First-principles data

compound, space group, method, result
MnScTiO5, P21/m, r2SCAN+U, calculated density 3.92 g/cc; formation energy with respect to competing phases 24 meV/atom
VSb2O6, No. 162, r2SCAN+U, "maximum local magnetic moment 2.33 Bohr magnetons; volume magnetization μ_0M 0.00 T; lowest energy among non-FM spin configurations, referenced to FM -5 meV per magnetic atom"
KNiCoTe2, I-4m2, r2SCAN+rVV10, net magnetic moment μ 0.0 μ_B/atom
CuHfVO5, No. 2, r2SCAN, atomic volume 11 Å^3/atom